Simulation summary

PBEsol rigid separation gives TiN on 2.1 nm HfO2 and 0.5 nm SiO2, oxygen plane with 1 N, contact plane with 4 Hf, second plane with 2 vacant a W_sep of 5.64 J/m².